Calculated properties

Crystal	Functional	Hafnium-carbon distance in the activated complex (bond being broken) [angstrom]	ν‡ (magnitude of the imaginary frequency, fixed slab) [cm-1]	net Bader charge of the adsorbate at the transition state [e]	ΔE_ZPE‡ for the forward reaction [eV]
reaction Hf(CH3)Cp2* → HfCp2* + CH3* on Si-terminated HfSi(210) (axes b < c < a)	rev-vdW-DF2	3.81	42	-0.16	-0.02